DFT results

ZnCr2Te4 in Fd-3m, no. 227, Zn_Cr (q = 0) defect, supercell size: 28 atoms; PBEsol+DMFT; long-time d-shell moment in the paramagnet (maximum over sites): 3.408 Bohr magnetons; maximum equal-time d-shell moment: 3.612 Bohr magnetons
Pt3Ga, (101)-oriented film, thickness ≈ 9 Å, Pd substituted for the outermost Pt; hybrid DFT (HSE06); DOS near EF (about ±0.2 eV): 0.423 states/eV per atom
RbAuTe in P6_3/mmc, no. 194, Ba_Rb defect, 1 of 8 replaced; DFT (PBEsol) (remark: doubtful); substitutional energy: -0.76 eV
Be2Ge2PSb2As in P1; DFT (r2SCAN); volume: 21.8 Å3/atom
Ni9Si2Sb in P4/mmm, no. 123, Co_Ni defect (site 2 of 4), 11.1% Co-doped; DFT (r2SCAN); DOS near EF (about ±0.4 eV): 0.681 states/eV per atom
Hf3Zr2CN4 in R3m, no. 160, Vac_Zr (q = 0) defect (site 1 of 2), relative to the pure elements, supercell of 30 atoms; optB88-vdW (remark: doubtful: it includes the strain energy of another functional's geometry); E_form: 2.80 eV
RuPb2 in I4/mcm; SevenNet-l3i5 (machine-learned potential); bulk elastic modulus: 84 GPa
In5P3As2(100) slab in C2, no. 5, film 4.7 angstroms in thickness; DFT (r2SCAN); mean nearest-neighbor separation: 2.495 angstrom; z_max − z_min of the slab's atomic positions: 3.780 angstrom; closest atom–atom distance: 2.302 angstrom